First-principles data

Crystal & Symmetry & System & Method & Remark & Result \\
\hline
SnF4(001) slab & - & reaction Sn* + 4 F* + 4 HNMe2(g) → Sn vacancy + Sn(NMe2)4(g) + 4 HF(g) at a top Sn atom (originally bonded to 6 F), A = 1.65 nm² per surface cell & r²SCAN+rVV10 & this method missed its lab check on which materials etch & overall reaction energy per atom removed 6.94 eV \\
θ-Al2O3 & C2/m, no. 12 & complex formed by a substitutional F impurity at the O site and a substitutional Mg impurity at the Al site, charge -1, spin 1/2, on the O site with 3 Al at a mean 1.83 Å and the Al site with 6 O at a mean 1.93 Å, about C1 symmetry, nucleus: Al with 4 O at 1.74 to 1.84 Å, 2.63 Å from the atom with the most spin & r²SCAN on HSE06 geometries & this charge is never the stable one; the isotropic part lacks core polarization & isotropic ²⁷Al hyperfine coupling a 160 MHz; axial ²⁷Al hyperfine coupling b (A∥ = a + 2b) 13.4 MHz \\
ZnTe & - & complex formed by a substitutional Al impurity at the Zn site and a substitutional N impurity at the Te site, charge 0, C3v symmetry, local vibrational mode: the 4th highest of 4 found about its light atoms, 2-fold degenerate & r2SCAN & further local modes may be missing & share of the mode's kinetic energy (on the defect's Al) 0.85 \\
Ge & - & substitutional Nb dopant, Δμ_i = 0 for all elements, relative to the elemental phases & r²SCAN with HSE06 band edges & an unsure finite-size correction; not checked against measurements & formation energy with Fermi level in mid gap 2.42 eV; most stable charge with Fermi level in mid gap -1 e \\
elementary step Ir(CH2CCH2)(CO)3* → Ir(CO)3* + CH2CCH2* over Ir(111) in the presence of 6.2 preadsorbed CH3C species per nm² & - & lateral cell area: 1.61 nm² & optB88-vdW//rev-vdW-DF2 & this method puts whole depositions too far uphill; an adsorbed state may be short-lived & reaction energy (each species adsorbed separately) -0.68 eV \\
the reactant complex of the gas-phase insertion TaH3Cp2 + SiH2 → TaH2(SiH3)Cp2 & - & singlet & ωB97M-V//ωB97X-D3(BJ) & not checked against measurements & enthalpy at 298 K relative to the separated reactants -100.3 kJ/mol \\
bare Cu(100) surface & - & N atom (bonded to N, and to 2 Cu of the surface) of intact adsorbed N2O, adsorbed at an areal density of 0.99/nm² & PBEsol ΔSCF on r²SCAN+rVV10 geometries & at best metastable, as a reacted form is lower & core-level N 1s binding energy (from the Fermi level, calibrated to one measured line) 397.53 eV \\
MgO & - & complex formed by a substitutional B impurity at the Mg site and a substitutional Sc impurity at the Mg site, charge -1, Cs symmetry, local vibrational mode: the only one, mainly a stretch of O-B & r2SCAN & - & share of the mode's kinetic energy (on the defect's B) 0.53; share of the mode's kinetic energy (on an O 1.38 Å from the defect's B) 0.44; angle of the motion from a ⟨111⟩ direction (for the defect's B) 26 degrees \\
pristine AlN(10-10) & - & C atom (in C2H6N; bonded to 3 H and N; C-N 1.45 Å; one of 2 alike) of reacted Sn(NMe2)4 (split into C4H12N2Sn (on Al and N), C2H6N (on Al and N) and C2H6N (on Al)), adsorbed at an areal density of 0.59/nm² & r²SCAN ΔSCF on r²SCAN+rVV10 geometries & not checked against measurements; other products may be lower & core-level C 1s binding-energy shift (relative to C bonded to 3 H and N in gaseous Sn(NMe2)4) -0.39 eV; initial-state part of the C 1s shift (relative to C bonded to 3 H and N in gaseous Sn(NMe2)4) 1.02 eV; final-state (screening) part of the C 1s shift (relative to C bonded to 3 H and N in gaseous Sn(NMe2)4) -1.41 eV \\
the aqueous cleavage of the Si-Si bond of SiH3-SiH3 (a cluster model of silicon) by HF & - & 2 further explicit waters, etchant at 1 mol/L, associative path & ωB97M-V/SMD//B3LYP-D4 & this method missed its lab check & Gibbs energy barrier at 25 °C (largest rise from the reactants or any minimum reached first) 114.6 kJ/mol; log10 of the Eyring rate per bond in s⁻¹ (25 °C, 1 mol/L of etchant) -7.3; log10 of the second-order Eyring rate constant per bond in L mol⁻¹ s⁻¹ (25 °C, dilute limit) -7.3 \\
the transition state of the gas-phase silylation CuI + SiH2Cl2 → Cu(SiHCl2) + HI & - & singlet path & ωB97X-D3(BJ) & - & H-I distance (forming bond) 2.18 Å; H-I Mayer bond order (forming bond) 0.26 \\
hafnon (HfSiO4) & - & complex formed by a substitutional Al impurity at the Si site and a substitutional B impurity at the Si site, charge -1, spin 1/2, about Cs symmetry, nucleus: Hf with 8 O at 2.08 to 2.36 Å, 2.36 Å from the atom with the most spin & r²SCAN on HSE06 geometries & the isotropic part lacks core polarization & isotropic ¹⁷⁷Hf hyperfine coupling a -10.3 MHz; axial ¹⁷⁷Hf hyperfine coupling b (A∥ = a + 2b) -0.49 MHz \\